{"formula": "D022 Pd3Nb", "xc": "PBEsol", "remark": "not checked against measurements", "Sharvin conductance per unit area through the (001) plane [×10¹⁵ S/m²]": 0.475, "Sharvin conductance per unit area through the (100) plane [×10¹⁵ S/m²]": 0.596, "Sharvin conductance per unit area through the (110) plane [×10¹⁵ S/m²]": 0.636, "Sharvin conductance per unit area through the (101) plane [×10¹⁵ S/m²]": 0.570, "Sharvin conductance per unit area through the (111) plane [×10¹⁵ S/m²]": 0.618, "orientation-averaged ballistic conductance per unit area [×10¹⁵ S/m²]": 0.568}
{"formula": "orthorhombic IrGe", "sg": "Pnma", "case": "r2SCAN-relaxed structure, b < a < c", "xc": "LAK", "Sharvin conductance per unit area through the (001) plane [×10¹⁵ S/m²]": 0.645, "Sharvin conductance per unit area through the (100) plane [×10¹⁵ S/m²]": 0.509, "Sharvin conductance per unit area through the (010) plane [×10¹⁵ S/m²]": 0.795, "Sharvin conductance per unit area through the (110) plane [×10¹⁵ S/m²]": 0.752, "Sharvin conductance per unit area through the (101) plane [×10¹⁵ S/m²]": 0.539, "Sharvin conductance per unit area through the (011) plane [×10¹⁵ S/m²]": 0.797}
{"formula": "Ti2GeC MAX phase", "case": "r2SCAN-relaxed structure", "xc": "HSE06", "Sharvin conductance per unit area through the (0001) plane [×10¹⁵ S/m²]": 0.470, "Sharvin conductance per unit area through the (10-10) plane [×10¹⁵ S/m²]": 0.618, "Sharvin conductance per unit area through the (11-20) plane [×10¹⁵ S/m²]": 0.622, "Sharvin conductance per unit area through the (10-11) plane [×10¹⁵ S/m²]": 0.629}
{"formula": "B2 IrLu", "sg": "Pm-3m", "case": "r2SCAN-relaxed structure", "xc": "HSE06", "Sharvin conductance per unit area through the (001) plane [×10¹⁵ S/m²]": 0.315, "Sharvin conductance per unit area through the (110) plane [×10¹⁵ S/m²]": 0.348, "Sharvin conductance per unit area through the (111) plane [×10¹⁵ S/m²]": 0.364}
{"formula": "MgNi2P", "sg": "Pnma", "case": "r2SCAN structure, axes c < b < a", "xc": "HSE06", "Sharvin conductance per unit area through the (111) plane [×10¹⁵ S/m²]": 0.303}
{"formula": "half-Heusler SnAuMg", "xc": "r²SCAN + SOC", "remark": "not checked against measurements", "Sharvin conductance per unit area through the (001) plane [×10¹⁵ S/m²]": 0.583, "Sharvin conductance per unit area through the (110) plane [×10¹⁵ S/m²]": 0.585, "Sharvin conductance per unit area through the (111) plane [×10¹⁵ S/m²]": 0.612, "orientation-averaged ballistic conductance per unit area [×10¹⁵ S/m²]": 0.594}
{"formula": "orthorhombic OsTiSi", "sg": "Ima2", "case": "r2SCAN-relaxed structure, c < a < b", "xc": "LAK", "Sharvin conductance per unit area through the (111) plane [×10¹⁵ S/m²]": 0.208}
{"formula": "orthorhombic ReAl6", "sg": "Cmcm", "case": "r2SCAN-relaxed structure, b < a < c", "xc": "LAK", "Sharvin conductance per unit area through the (001) plane [×10¹⁵ S/m²]": 0.318, "Sharvin conductance per unit area through the (100) plane [×10¹⁵ S/m²]": 0.189, "Sharvin conductance per unit area through the (010) plane [×10¹⁵ S/m²]": 0.281, "Sharvin conductance per unit area through the (110) plane [×10¹⁵ S/m²]": 0.237, "Sharvin conductance per unit area through the (101) plane [×10¹⁵ S/m²]": 0.243, "Sharvin conductance per unit area through the (011) plane [×10¹⁵ S/m²]": 0.283}
{"formula": "LaNi2Al3", "sg": "Cmcm", "case": "r2SCAN structure, axes c < b < a", "xc": "r2SCAN", "Sharvin conductance per unit area through the (111) plane [×10¹⁵ S/m²]": 0.362}
{"formula": "RhGe", "sg": "Pnma", "case": "r2SCAN structure, axes b < a < c", "xc": "r2SCAN", "Sharvin conductance per unit area through the (001) plane [×10¹⁵ S/m²]": 0.441, "Sharvin conductance per unit area through the (100) plane [×10¹⁵ S/m²]": 0.312, "Sharvin conductance per unit area through the (010) plane [×10¹⁵ S/m²]": 0.775, "Sharvin conductance per unit area through the (110) plane [×10¹⁵ S/m²]": 0.690, "Sharvin conductance per unit area through the (101) plane [×10¹⁵ S/m²]": 0.359, "Sharvin conductance per unit area through the (011) plane [×10¹⁵ S/m²]": 0.715}
{"formula": "L12 Pd3Sc", "sg": "Pm-3m", "xc": "r²SCAN + SOC", "remark": "not checked against measurements", "Sharvin conductance per unit area through the (001) plane [×10¹⁵ S/m²]": 0.576, "Sharvin conductance per unit area through the (110) plane [×10¹⁵ S/m²]": 0.619, "Sharvin conductance per unit area through the (111) plane [×10¹⁵ S/m²]": 0.649, "orientation-averaged ballistic conductance per unit area [×10¹⁵ S/m²]": 0.618}
{"formula": "Li2PdIn", "sg": "F-43m", "xc": "r2SCAN", "remark": "not checked against measurements", "Sharvin conductance per unit area through the (001) plane [×10¹⁵ S/m²]": 0.849, "Sharvin conductance per unit area through the (110) plane [×10¹⁵ S/m²]": 0.809, "Sharvin conductance per unit area through the (111) plane [×10¹⁵ S/m²]": 0.831, "orientation-averaged ballistic conductance per unit area [×10¹⁵ S/m²]": 0.828}
{"formula": "MnP-type rhodium silicide", "xc": "r²SCAN + SOC", "remark": "not checked against measurements", "Sharvin conductance per unit area through the (001) plane [×10¹⁵ S/m²]": 0.236, "Sharvin conductance per unit area through the (100) plane [×10¹⁵ S/m²]": 0.115, "Sharvin conductance per unit area through the (010) plane [×10¹⁵ S/m²]": 0.368, "Sharvin conductance per unit area through the (110) plane [×10¹⁵ S/m²]": 0.325, "Sharvin conductance per unit area through the (101) plane [×10¹⁵ S/m²]": 0.175, "Sharvin conductance per unit area through the (011) plane [×10¹⁵ S/m²]": 0.350}
{"formula": "orthorhombic platinum silicide", "sg": "Pnma", "case": "r2SCAN-relaxed structure, b < a < c", "xc": "HSE06", "remark": "the lattice has imaginary phonons at 295 K in one or more functionals", "Sharvin conductance per unit area through the (111) plane [×10¹⁵ S/m²]": 0.455}
{"formula": "orthorhombic Nb2B3", "sg": "Cmcm", "case": "r2SCAN-relaxed structure, c < a < b", "xc": "PBEsol", "Sharvin conductance per unit area through the (001) plane [×10¹⁵ S/m²]": 0.820, "Sharvin conductance per unit area through the (100) plane [×10¹⁵ S/m²]": 0.709, "Sharvin conductance per unit area through the (010) plane [×10¹⁵ S/m²]": 0.570, "Sharvin conductance per unit area through the (110) plane [×10¹⁵ S/m²]": 0.706, "Sharvin conductance per unit area through the (101) plane [×10¹⁵ S/m²]": 0.736, "Sharvin conductance per unit area through the (011) plane [×10¹⁵ S/m²]": 0.817}
{"formula": "orthorhombic Ca2LiGe3", "sg": "Pnnm", "case": "r2SCAN-relaxed structure, c < a < b", "xc": "PBEsol", "Sharvin conductance per unit area through the (111) plane [×10¹⁵ S/m²]": 0.273}
{"formula": "hexagonal ditantalum nitride", "sg": "P-31m", "case": "r2SCAN-relaxed structure", "xc": "LAK", "Sharvin conductance per unit area through the (0001) plane [×10¹⁵ S/m²]": 0.628, "Sharvin conductance per unit area through the (10-10) plane [×10¹⁵ S/m²]": 0.334, "Sharvin conductance per unit area through the (11-20) plane [×10¹⁵ S/m²]": 0.342, "Sharvin conductance per unit area through the (10-11) plane [×10¹⁵ S/m²]": 0.479}
{"formula": "BaMo3Se3", "sg": "P63/m", "case": "r2SCAN structure", "xc": "r²SCAN + SOC", "Sharvin conductance per unit area through the (0001) plane [×10¹⁵ S/m²]": 0.346, "Sharvin conductance per unit area through the (10-10) plane [×10¹⁵ S/m²]": 0.0554, "Sharvin conductance per unit area through the (11-20) plane [×10¹⁵ S/m²]": 0.0550, "Sharvin conductance per unit area through the (10-11) plane [×10¹⁵ S/m²]": 0.311}
{"formula": "orthorhombic Sn4Cu4Y3", "sg": "Immm", "case": "crystal structure from r²SCAN, cell edges a, b, c in order of increasing length", "xc": "PBEsol", "Sharvin conductance per unit area through the (111) plane [×10¹⁵ S/m²]": 0.264}
{"formula": "cubic zirconium dodecaboride (ZrB12)", "sg": "Fm-3m", "case": "r2SCAN-relaxed structure", "xc": "PBEsol", "Sharvin conductance per unit area through the (001) plane [×10¹⁵ S/m²]": 0.505, "Sharvin conductance per unit area through the (110) plane [×10¹⁵ S/m²]": 0.580, "Sharvin conductance per unit area through the (111) plane [×10¹⁵ S/m²]": 0.601}
{"formula": "hexagonal AlPtZr", "sg": "P-62c", "case": "r2SCAN-relaxed structure", "xc": "LAK", "Sharvin conductance per unit area through the (0001) plane [×10¹⁵ S/m²]": 0.457, "Sharvin conductance per unit area through the (10-10) plane [×10¹⁵ S/m²]": 0.210, "Sharvin conductance per unit area through the (11-20) plane [×10¹⁵ S/m²]": 0.214, "Sharvin conductance per unit area through the (10-11) plane [×10¹⁵ S/m²]": 0.336}
{"formula": "orthorhombic Sn6Au4K", "sg": "Fddd", "case": "crystal structure from r²SCAN, cell edges a, b, c in order of increasing length", "xc": "LAK", "Sharvin conductance per unit area through the (001) plane [×10¹⁵ S/m²]": 0.162, "Sharvin conductance per unit area through the (100) plane [×10¹⁵ S/m²]": 0.315, "Sharvin conductance per unit area through the (010) plane [×10¹⁵ S/m²]": 0.338, "Sharvin conductance per unit area through the (110) plane [×10¹⁵ S/m²]": 0.326, "Sharvin conductance per unit area through the (101) plane [×10¹⁵ S/m²]": 0.304, "Sharvin conductance per unit area through the (011) plane [×10¹⁵ S/m²]": 0.323}
{"formula": "orthorhombic ZnPtSc", "sg": "Cmcm", "case": "geometry optimized at the r²SCAN level, axis convention a < c < b", "xc": "PBEsol", "Sharvin conductance per unit area through the (001) plane [×10¹⁵ S/m²]": 0.563, "Sharvin conductance per unit area through the (100) plane [×10¹⁵ S/m²]": 0.673, "Sharvin conductance per unit area through the (010) plane [×10¹⁵ S/m²]": 0.463, "Sharvin conductance per unit area through the (110) plane [×10¹⁵ S/m²]": 0.652, "Sharvin conductance per unit area through the (101) plane [×10¹⁵ S/m²]": 0.623, "Sharvin conductance per unit area through the (011) plane [×10¹⁵ S/m²]": 0.524}
{"formula": "tetragonal Cu2TiP", "sg": "I41/amd", "case": "r2SCAN-relaxed structure", "xc": "HSE06", "Sharvin conductance per unit area through the (001) plane [×10¹⁵ S/m²]": 0.308, "Sharvin conductance per unit area through the (100) plane [×10¹⁵ S/m²]": 0.450, "Sharvin conductance per unit area through the (110) plane [×10¹⁵ S/m²]": 0.484, "Sharvin conductance per unit area through the (101) plane [×10¹⁵ S/m²]": 0.449, "Sharvin conductance per unit area through the (111) plane [×10¹⁵ S/m²]": 0.483}
{"formula": "hexagonal Au2La", "sg": "P6/mmm", "case": "r2SCAN-relaxed structure", "xc": "r²SCAN + SOC", "remark": "the lattice has imaginary phonons at 295 K in one or more functionals", "Sharvin conductance per unit area through the (0001) plane [×10¹⁵ S/m²]": 0.413, "Sharvin conductance per unit area through the (10-10) plane [×10¹⁵ S/m²]": 0.600, "Sharvin conductance per unit area through the (11-20) plane [×10¹⁵ S/m²]": 0.612, "Sharvin conductance per unit area through the (10-11) plane [×10¹⁵ S/m²]": 0.536}
{"formula": "hexagonal Rh3Nb", "sg": "P63/mmc", "xc": "PBEsol", "remark": "not checked against measurements", "Sharvin conductance per unit area through the (0001) plane [×10¹⁵ S/m²]": 0.820, "Sharvin conductance per unit area through the (10-10) plane [×10¹⁵ S/m²]": 0.743, "Sharvin conductance per unit area through the (11-20) plane [×10¹⁵ S/m²]": 0.738, "Sharvin conductance per unit area through the (10-11) plane [×10¹⁵ S/m²]": 0.869, "orientation-averaged ballistic conductance per unit area [×10¹⁵ S/m²]": 0.819}
{"formula": "A15 RhNb3", "case": "r2SCAN-relaxed structure", "xc": "PBEsol", "Sharvin conductance per unit area through the (001) plane [×10¹⁵ S/m²]": 0.521, "Sharvin conductance per unit area through the (110) plane [×10¹⁵ S/m²]": 0.537, "Sharvin conductance per unit area through the (111) plane [×10¹⁵ S/m²]": 0.562}
{"formula": "SrSn3", "sg": "R-3m", "case": "r2SCAN structure", "xc": "LAK", "Sharvin conductance per unit area through the (0001) plane [×10¹⁵ S/m²]": 0.267, "Sharvin conductance per unit area through the (10-10) plane [×10¹⁵ S/m²]": 0.259, "Sharvin conductance per unit area through the (11-20) plane [×10¹⁵ S/m²]": 0.264, "Sharvin conductance per unit area through the (10-11) plane [×10¹⁵ S/m²]": 0.259}
{"formula": "orthorhombic Sn4Pt", "sg": "Ccce", "case": "r2SCAN-relaxed structure, c < a < b", "xc": "LAK", "Sharvin conductance per unit area through the (111) plane [×10¹⁵ S/m²]": 0.262}
{"formula": "half-Heusler PdMgSb", "case": "r2SCAN-relaxed structure", "xc": "PBEsol", "Sharvin conductance per unit area through the (001) plane [×10¹⁵ S/m²]": 0.656, "Sharvin conductance per unit area through the (110) plane [×10¹⁵ S/m²]": 0.641, "Sharvin conductance per unit area through the (111) plane [×10¹⁵ S/m²]": 0.672}
{"formula": "tetragonal Cu2MgLa2", "sg": "P4/mbm", "case": "r2SCAN-relaxed structure", "xc": "PBEsol", "Sharvin conductance per unit area through the (001) plane [×10¹⁵ S/m²]": 0.468, "Sharvin conductance per unit area through the (100) plane [×10¹⁵ S/m²]": 0.470, "Sharvin conductance per unit area through the (110) plane [×10¹⁵ S/m²]": 0.457, "Sharvin conductance per unit area through the (101) plane [×10¹⁵ S/m²]": 0.482, "Sharvin conductance per unit area through the (111) plane [×10¹⁵ S/m²]": 0.485}
{"formula": "tetragonal Pd2YSi2", "sg": "I4/mmm", "xc": "LAK", "remark": "not checked against measurements", "Sharvin conductance per unit area through the (001) plane [×10¹⁵ S/m²]": 0.822, "Sharvin conductance per unit area through the (100) plane [×10¹⁵ S/m²]": 0.560, "Sharvin conductance per unit area through the (110) plane [×10¹⁵ S/m²]": 0.543, "Sharvin conductance per unit area through the (101) plane [×10¹⁵ S/m²]": 0.623, "Sharvin conductance per unit area through the (111) plane [×10¹⁵ S/m²]": 0.569, "orientation-averaged ballistic conductance per unit area [×10¹⁵ S/m²]": 0.665}